First-principles data

unmodified HfO₂(001) in the monoclinic phase, ordered monolayer of the carboxylic acid C5H10O2 (R-COOH → RCOO* + H*, R = butyl, H* on a surface anion), grafting density 2.53 molecules/nm², 2 per simulation cell
functional: rev-vdW-DF2
remark: includes a rearrangement of the surface
number of gauche torsions along the tails, Ng: 0 per cell
mean number of adsorbate–substrate bonds: 2 per molecule
bond length ⟨r(O_mol–Hf_surf)⟩: 2.17 Å

ceria (cerium dioxide) [Fm3̄m, No. 225], As-on-Ce substitution
functional: HSE06 hybrid DFT
remark: r2SCAN misplaces the host's 4f levels; the host's gap may be too narrow; this method missed its lab check
charge-state transition level (0/+) referenced to the VBM: 2.96 eV
charge-state transition level (0/+) under the CBM: 0.67 eV

AlMe3 adsorbed on hydroxylated bixbyite In2O3(111), with 3.4 bridging OH per nm², coverage 0.56 per nm², reacted: split into AlC2H6 (on O) and CH3 (on O), 1 Al-C bond opened
functional: r2SCAN+rVV10
remark: not checked against measurements; electrons probably enter the slab's conduction band, so it's sensitive to the cell and method; counts from the monomer, though the vapour can be largely dimers; other products may be lower
reactive adsorption energy relative to the gas-phase molecule (negative = exothermic): -2.59 eV

formation of the [Zr(C₂H₃O₂)(OH)₄(H₂O)]⁻ anion by H⁺ release from aqueous [Zr(C₂H₃O₂)(OH)₃(H₂O)₂], ligand, in any protonation state: acetate
functional: ωB97M-V/C-PCM//B3LYP-D4 with no outer waters and a literature proton hydration energy
remark: the same calculation in ωB97M-V/SMD missed its lab check
pK_a at 25 °C: 5.7

outward migration of O at the Si-terminated (111) face of C54-phase TiSi₂, axes a < b < c, 1.5 O atoms/nm², from its most stable site 2.15 to 4.3 Å deep to that up to 2.15 Å deep
functional: RPBE + harmonic transition-state theory on rescaled rev-vdW-DF2 geometries and vibrations
remark: not checked against measurements; the clean surface is partly reconstructed
decimal logarithm of the rate constant k in reciprocal seconds at 200 °C: 8.2
decimal logarithm of the rate constant k in reciprocal seconds at 300 °C: 9.1
decimal logarithm of the rate constant k in reciprocal seconds at 400 °C: 9.7

H on O's site in a stack of monoclinic HfO2(010) between Pt(111) electrodes, 1.7 Å from the electrode's outer plane at interface 1, at a site bonded to 2 Hf + 1 Pt, 9.4×10¹³ per cm²
functional: HSE06 hybrid DFT
remark: one site in one model; run without spin; only its sign was checked against measurements
change in n-type Schottky barrier height, ΔSBH_n (positive with rising EWF): -0.29 eV

the reaction CNH2* → CNH* + H* on Ni/Si-terminated NiSi(010) (axes b < a < c)
functional: rev-vdW-DF2
remark: this method missed its lab check
intrinsic activation energy of the surface step, from the adsorbed reactant: 1.11 eV

pseudomorphic iron on a bare TiC (100) surface
functional: r2SCAN+rVV10
in-plane biaxial strain relative to the film's own bulk bcc (100) (positive = tensile): 7.0 %

Ge-doped GaAs (F-43m, 6.25% of As sites substituted, 1.4×10²¹ cm⁻³), neutral dopants arranged periodically, fixed undoped r2SCAN cell, without spin-orbit interaction
functional: r2SCAN meta-GGA
remark: the same calculation in HSE06 missed its lab check
calculated Δ(EC − EV) on doping for the host-like band edges: -0.051 eV

ScPt2Sn [Fm-3m], r2SCAN structure
functional: HSE06 + Boltzmann transport with a constant mean free path
remark: the same calculation in r2SCAN missed its lab check; the lattice has imaginary phonons at 295 K in one or more functionals
single-band carrier concentration at 295 K from the absolute value of the mean RH: 14.6 ×10²² cm⁻³
Hall-effect mobility at 295 K per nm of carrier mean free path: 0.385 cm² V⁻¹ s⁻¹

hexagonal ZrB₂ (zirconium diboride) [P6/mmm, No. 191], Mo solute, element-rich limits at μi = μi(pure element) or where a vacancy formation energy reaches zero, other compounds neglected
functional: PBEsol on r2SCAN geometries
remark: the same calculation in r2SCAN missed its lab check; may not be converged with the cell's size; this route is in doubt
Zr-rich equilibrium activation enthalpy of diffusion via V_Zr, with its most stable site as the zero of energy: 11.79 eV
Q (V_Zr mechanism, equilibrium, B-rich, from the most stable site): 8.55 eV

(2×1) Si(100) with H on every dimer atom, one each, etch step (*Si)2(*SiH)SiF + HF(g) → (*Si)2SiF2 + *SiH2 (HF breaking the Si-Si dimer bond; biaxially strained by -2%), 1.14 nm² slab cell
functional: r2SCAN+rVV10
Si-F separation at the saddle point (bond formed in the reaction): 2.02 Å
Si-H separation at the saddle point (bond formed in the reaction): 2.01 Å
fluorine-hydrogen distance in the transition-state geometry, for the bond that breaks: 1.02 Å
Si-Si interatomic distance at the saddle point, a bond the reaction breaks: 2.90 Å
minimum possible magnitude of the TS imaginary frequency: 362 1/cm

L12 TiRh₃, r2SCAN lattice parameters and atomic positions
functional: r2SCAN with spin–orbit coupling
ballistic conductance per unit area across the (001) plane: 1.05 ×10¹⁵ S/m²
ballistic conductance per unit area across the (110) plane: 1.03 ×10¹⁵ S/m²
ballistic conductance per unit area across the (111) plane: 1.06 ×10¹⁵ S/m²

4H-silicon carbide [P6₃mc, No. 186], Se-on-C substitution, 4H, hex. C site, net charge +2, 1E+20 defects/cc, excl. free-carrier scattering
functional: HSE06 (partly with r2SCAN force constants) + T-matrix and Boltzmann transport
remark: the same calculation in r2SCAN missed its lab check on dopants that give free carriers; the defect's scattering is probably a little low
mean defect-induced phonon scattering rate at 2 THz: 0.59 ns⁻¹
mean defect-induced phonon scattering rate at 3 THz: 4.4 ns⁻¹
mean defect-induced phonon scattering rate at 4 THz: 32 ns⁻¹
mean defect-induced phonon scattering rate at 6 THz: 280 ns⁻¹
mean defect-induced phonon scattering rate at 8 THz: 97 ns⁻¹
mean defect-induced phonon scattering rate at 12 THz: 100 ns⁻¹

isolated slab with 2 metal-atom layers built from bulk ferroelectric Pca21 ZrO₂ in the (001) orientation, polar axis [001], (1×2) surface cell of 53 Å², 1 O²⁻ per cell transferred from the P− to the P+ surface, signs refer to the as-cut polarization
functional: one-shot HSE06 on r2SCAN+rVV10 orbitals and geometries
remark: not checked against measurements; the film left that phase as it relaxed, and what it became depends on the search; rough, as the bare film leaves this phase
total-energy difference from the pristine slab per charge pair introduced at the surfaces (negative = stabilizing): 0.295 eV

the gas-phase reaction GaCl2(OiPr) → GaHCl2 + Me2CO
functional: transition-state theory on CCSD(T)//PBE0-D3(BJ)
remark: not checked against measurements
log10(k∞/s⁻¹) at 200 °C: -1.1
log10(k∞/s⁻¹) at 300 °C: 1.3
log10(k∞/s⁻¹) at 400 °C: 3.1

non-crystalline In–Ga–Zn oxide with [In]:[Ga]:[Zn] = 1:3:2, O atom (bonded to 2 Ga and 2 Zn at 1.86 to 2.11 Å), defect-free quenched configuration #4
functional: LAK on r2SCAN geometries
remark: such values missed their lab check; a learned potential made the glass
electric quadrupole coupling constant C_Q of the O-17 nucleus: -1.97 MHz

gaseous Mo(iPrCp)H⁺, quartet, cation of: hydrido(isopropylcyclopentadienyl)molybdenum
functional: r2SCAN-D4//ωB97X-D3(BJ)
remark: a ground state's spin is unsure
doublet–quartet electronic energy gap (ED − EQ): 0.21 eV

amorphous InGaZnO₄ (a-InGaZnO₄), O atom (bonded to 3 In; 2.27 Å from the defect) at interstitial H (charge +1; as a hydroxyl; nearest metals In at 2.4 Å, In at 2.6 Å, Ga at 2.9 Å, In at 3.0 Å and Ga at 3.1 Å)
functional: r2SCAN meta-GGA
remark: not checked against measurements; a learned potential made the glass; without the cell's charged background, about 0.2 eV higher per unit of positive charge; with the core hole its sign may differ
O 1s BE shift (initial state only) vs. mean O BE of the defect-free film: -0.19 eV
change in the atom's initial-state O 1s binding energy on introducing the defect: 0.24 eV

hydroxylated rutile SnO2(110), with 4.7 terminal OH and 4.7 bridging OH per nm², reaction O-H* + ZnCl2 → O-ZnCl* + HCl (first ligand exchange), 1.29 nm² cell
functional: RPBE//r2SCAN+rVV10
remark: r2SCAN+rVV10 missed its lab check on barriers; a higher saddle may lie on the way; sensitive to the slab's thickness
forward reaction barrier from the adsorbed state: 1.21 eV
transition state energy with respect to the isolated reactants: 0.82 eV
barrier for the back reaction of the adsorbed products: 0.24 eV
Ea,overall incl. desorption (largest energy increase from any state to a later one): 1.21 eV

gaseous N2F2, name: difluorodiazene
functional: ωB97M-V//ωB97X-D3(BJ)
vertical ionization potential: 13.85 eV
AIE: 12.62 eV

SiF₂CH₃(ads) → CH₃(ads) + SiF₂(ads) on Ru(0001)
functional: harmonic transition-state theory on rev-vdW-DF2
remark: this method missed its lab check on barriers
log10 of the rate constant of the forward reaction in s⁻¹ at 200 °C: 9.5
log10 of the rate constant of the forward reaction in s⁻¹ at 300 °C: 10.0
log10 of the rate constant of the forward reaction in s⁻¹ at 400 °C: 10.3
log10 kb (s⁻¹ per site, unit coverages) at 300 °C: 6.5

L10 MgIn, (100) single crystal, in-plane transport perpendicular to [010], fully diffuse surface scattering (p = 0)
functional: r2SCAN + a Boltzmann size-effect model
remark: not checked against measurements; its bulk resistivity comes from a calculation that missed its lab check
resistivity of a 5 nm wide square wire at 295 K: 24.9 μΩ-cm
resistivity of a 10 nm wide square wire at 295 K: 15.1 μΩ-cm
resistivity of a 20 nm wide square wire at 295 K: 10.3 μΩ-cm

gas-phase reaction InCl2(OH) → InCl2 + OH
functional: a collision-limit estimate on CCSD(T)//PBE0-D3(BJ)
remark: not checked against measurements
log10 of the upper limit to the high-pressure-limit rate constant (s⁻¹) at 200 °C: -20.3
log10 of the upper limit to the high-pressure-limit rate constant (s⁻¹) at 300 °C: -13.7
log10 of the upper limit to the high-pressure-limit rate constant (s⁻¹) at 400 °C: -9.1